DFT results

At the hybrid DFT (HSE06) level, triclinic Be2Cd5GaSe8 (P1) (close pair) shows a calculated largest energy gap near the Fermi level of 1.426 eV and a calculated energy gap between occupied and unoccupied states of 1.426 eV.

According to DFT-LDA, monoclinic NiSi3Zr3 (C2/m) has an E_f of -1.0 eV atom⁻¹.

At the r2SCAN+SOC level, Si-site W in B20 nickel monosilicide (P213) (1 in 16) shows an electronic density of states near the Fermi level (within about 0.4 eV) of 0.392 states/eV per atom.

According to mBJ, B-site Ge in beta-B2CaH8 (P42/m) (1 in 8) has a total magnetization of the cell of 1 μ_B and a largest local spin magnetic moment μ_spin of 0.155 μ_B.

According to DFT (r2SCAN), a neutral As vacancy (site 1 of 2) in Sn4As3S (Cmmm) (32-atom cell) has an average nearest-neighbor outward relaxation at the defect site of -0.100 angstrom and a maximum host-atom displacement of 0.785 angstrom.

According to hybrid DFT (HSE06), the (001) surface of monoclinic Ag8Au2In (C2/m) (18.7 Å film) has an electron work function of 4.2 eV.

According to r2SCAN+SOC, a neutral Pd vacancy defect in tetragonal AgCa3Pd2 (P4/mmm) (24-atom cell, from the pure elements) (remark: doubtful: it includes the strain energy of another functional's geometry) has a ΔEf of 1.3 eV.

According to r2SCAN+D3(BJ), monoclinic Ni2SSe3 (C2/m) has an electronic density of states near the Fermi level (within about 0.4 eV) of 0.441 states/eV per atom.

According to rSCAN, a neutral Tl vacancy defect (next to 4 Br, 2 I and 1 Tl) in monoclinic Br3I2Tl5 (C2/m) (30-atom cell) has a calculated largest energy gap near the Fermi level of 2.525 eV and a calculated energy gap between occupied and unoccupied states of 0.000 eV.

According to PET-OMAD-S (machine-learned potential), tetragonal GePb6Sn (P-42m) has a highest Γ-point phonon frequency of the simulation cell of 162.2 cm⁻¹.

According to DFT (r2SCAN), a neutral Ge antisite on the Se site in tetragonal GeLa5Se4 (I4/m) (30-atom cell, from the pure elements) has a ΔEf of 2.2 eV.

At the r2SCAN+SOC level, the (11-20) surface of rhombohedral AlBaZn2 (R-3m) (6.6 Å film) (remark: doubtful: it includes the strain energy of another functional's geometry) shows a surface energy σ of 0.7 J/m2.

According to hybrid DFT (HSE06), roterbärite (BiCuPdSe3) has a calculated band-gap energy of 1.2 eV.

According to MS2, the (0001) surface of ScAl2Si2 (P-3m1) (12.3 Å film) (remark: doubtful) has an electronic density of states near the Fermi level (within about 0.2 eV) of 0.426 states/eV per atom.

At the hybrid DFT (HSE06) level, the (0001) surface of Ni2Sn3 (R-3c) (10.9 Å film) shows an electron work function of 4.0 eV.

At the HSE12s level, the (100) surface of tetragonal C4NbTa2Ti (I-4m2) (8.8 Å film) shows a calculated band-gap energy of 0.0 eV.

At the HISS level, trigonal AuIn2NiPd (P3m1) shows an electronic density of states near the Fermi level (within about 0.4 eV) of 0.322 states/eV per atom.

According to DFT (PBEsol), monoclinic AgAsLi2SSe3 (Cm) has an E_f of -0.5 eV atom⁻¹.

According to optB88-vdW, Hf-site Mn (13-fold site) in tetragonal Hf5Te4 (I4/m) (1 in 15) has an electronic density of states near the Fermi level (within about 0.4 eV) of 0.631 states/eV per atom, a spin polarisation of the electronic states near the Fermi level of 2.25 %, a total magnetization of the cell of 2.936 μ_B and a largest local spin magnetic moment μ_spin of 3.608 μ_B.

At the hybrid DFT (HSE06) level, the (001) surface of orthorhombic SeSr3Te2 (Immm) (13.8 Å film) shows an IP of 4.8 eV.

According to DFT-LDA, the (100) surface of tetragonal RbCaF3 (rubidium calcium trifluoride) (P4/mbm) (12.5 Å film) has an IP of 7.2 eV.

According to DFT (r2SCAN), S-site As (site 2 of 6) in trigonal Mo3S6Se2Sn (P3m1) (1 in 18) has an electronic density of states near the Fermi level (within about 0.4 eV) of 0.130 states/eV per atom.

At the PBEsol+DMFT level, a film with its surfaces parallel to the (100) planes of Co2Hf2Ir (about 10 Å thick (on the ordered crystal's own axes)) shows a maximum long-time d-shell magnetic moment in the paramagnetic phase of 1.225 μ_B, an instantaneous d-shell moment (maximum over sites) of 1.705 μ_B and a quasiparticle mass renormalization of 2.333.

At the hybrid DFT (HSE06) level, monoclinic B3C2Hf15N10 (C2/m) (close pair) shows an electronic density of states near the Fermi level (within about 0.4 eV) of 0.181 states/eV per atom.